Computed values

Crystal	Symmetry	System	Functional	Remark	Result	experiment
Cs3Rb2CuBi2	R-3m	-	DFT-PBEsol	-	volume 42 Å^3/atom	-
BeS3Te2Zn4(11-20) surface	#160	thickness t = 7.9 Å	HSE12s	doubtful: it includes the strain energy of another functional's geometry	γ_surf 0.1 J m⁻²	-
LaRhSn(10-10) surface	#189	thickness t = 12.8 Å	r2SCAN+SOC	-	density of states within about 0.2 eV of the Fermi energy 0.649 states/eV per atom	-
Ag2BiPd5	#12	neutral Ag-on-Pd antisite defect (Ag_Pd) (next to 4 Ag, 2 Bi and 6 Pd), 32-atom supercell, referenced to the pure elements	hybrid DFT (HSE06)	doubtful: it includes the strain energy of another functional's geometry	formation enthalpy 0.5 eV	-
Ag6Al6MoTi2W	#69	-	DFT (r2SCAN)	doubtful: it includes the strain energy of another functional's geometry	formation energy from the elements 0.2 eV/atom	-
AgBa4Mg3(110) surface	#123	thickness t = 14.8 Å	HISS	doubtful: it includes the strain energy of another functional's geometry	γ_surf 0.4 J m⁻²	-
GaKPo2(101) surface	#140	thickness t = 11.0 Å	TM	-	ionization potential 4.5 eV	-
CsRbAs3	Fmmm	Sr substituting for Cs, 1 in 6	DFT (r2SCAN)	-	theoretical widest DOS gap near the Fermi level E_F 0.331 eV; theoretical occupied-unoccupied gap 0.000 eV	-
Hf14Ir19Pd2Sc14	#2	middle pair	DFT (r2SCAN)	doubtful: the cells may differ in a second way, such as a distortion that only some of them made, so their differences needn't come from the stated change	binding energy E_b of the defect pair (negative for attraction) 0.068 eV	-
Cr3MoV4	#47	-	DFT-PBEsol	-	density of states within about 0.4 eV of the Fermi energy 0.955 states/eV per atom	-
barite (BaO4S)	-	-	r2SCAN+D3(BJ)-ATM	-	formation energy from the elements -2.5 eV/atom	formation enthalpy -1473.2 kJ/mol (298 K)
BaCd6N6Sr2	#162	-	hybrid DFT (HSE06)	doubtful: it includes the strain energy of another functional's geometry	ΔH_mix relative to SrCd2N2 (P-3m1) and BaCd2N2 (P-3m1) 8.031 meV per atom	-
Ti2IrSi2	P4/mbm	-	DFT (r2SCAN)	-	density of states within about 0.2 eV of the Fermi energy 0.470 states/eV per atom	-
MnNiP	#129	-	hybrid DFT (HSE06)	-	theoretical bandgap 0.0 eV	-
Mo5Ag	C2/m	neutral Ag-on-Mo antisite (site 3 of 3), 36-atom cell	DFT (r2SCAN)	-	max. displacement of host atoms 0.126 Å	-
CdHg2MgTe4	#121	Ga at the Hg position (Ga_Hg), sublattice concentration 1/8	DFT (r2SCAN)	-	lattice constant a 6.570 Å; c lattice constant 12.94 Å; mean dopant-site bond length (CN = 4) 2.705 Å; volumetric strain based on volume per atom -0.236 %	-